{"formula": "anatase polymorph of TiO2", "case": "pseudomorphic (112) layer, equibiaxial strain 0%, crystal symmetry I41/amd", "xc": "HSE06 on r²SCAN+rVV10 geometries", "remark": "not checked against measurements", "calculated energy gap [eV]": 3.7}
{"formula": "amorphous Mo2C (a-Mo2C)", "case": "NM calculation", "xc": "PBEsol on rescaled r²SCAN cells", "remark": "not checked against measurements; a learned potential made the glass", "ρ [g/cm3]": 9.19}
{"formula": "amorphous Ga-Zn oxide (Ga:Zn = 1:5)", "case": "Zn atom (neighbours O at 1.89, 1.97 and 2.04 Å; nearest metal Ga at 2.61 Å; 2.54 Å from the defect) at an O vacancy holding one H (charge 0; as H on metal; the missing O was bonded to 2 Ga and 1 Zn; nearest metals Ga at 1.9 Å, Ga at 2.0 Å, Ga at 2.5 Å, Zn at 2.5 Å and Zn at 3.1 Å)", "xc": "HSE06 on r²SCAN geometries", "remark": "a learned potential made the glass; this form is never the stable one in HSE06", "site-projected s spin magnetisation (PAW sphere) [electrons]": 0.026, "p-projected spin density integrated over the atomic PAW sphere [electrons]": 0.027, "d-orbital spin population in the atom's PAW sphere [electrons]": 0.032}
{"formula": "amorphous InGaO_x (In/Ga = 3/1)", "case": "In atom (bonded to 6 O; 3.59 Å from the defect) at an O vacancy holding two H (charge 0; as two H on metals; the missing O was bonded to 1 In and 2 Ga; nearest metals Ga at 1.8 Å, In at 2.2 Å, Ga at 2.5 Å, Ga at 2.9 Å and Ga at 3.5 Å)", "xc": "LAK on r²SCAN geometries", "remark": "such values missed their lab check, which had only other elements; a learned potential made the glass", "¹¹⁵In NQCC (C_Q) [MHz]": 221}